Computed values

Task: estimate the r2SCAN with HSE06 band edges result for the point defect Cu<sub>Zr</sub> in ZrCuKS<sub>3</sub> (space group Cmcm) (defect formation energy minimized over growth conditions).
Answer: formation energy with Fermi level at valence band top (charge -3) 3.17 eV

Q: What does r2SCAN+rVV10 with HSE06 band edges give for the point defect H<sub>i</sub> in Hg<sub>2</sub>PBrCl (space group C2/m) (defect formation energy minimized over growth conditions)?
A: The formation energy with Fermi level at valence band top (charge +1) is 0.01 eV and the formation energy with Fermi level at valence band top (charge -1) is 3.50 eV.

Task: estimate the r2SCAN with HSE06 band edges result for interstitial H in Sr3Ta6Si4O26 (space group P-62m) (in the growth that favours it most).
Answer: formation energy with Fermi level at valence band top (charge +1) -2.90 eV and formation energy with Fermi level at valence band top (charge -1) 5.72 eV

Q: What does r2SCAN with HSE06 band edges give for the point defect Zn<sub>Mg</sub> in magnesium selenite (space group Pnma) (defect formation energy minimized over growth conditions) (remark: further charges may be stable)?
A: The formation energy with Fermi level at valence band top (charge 0) is 0.30 eV.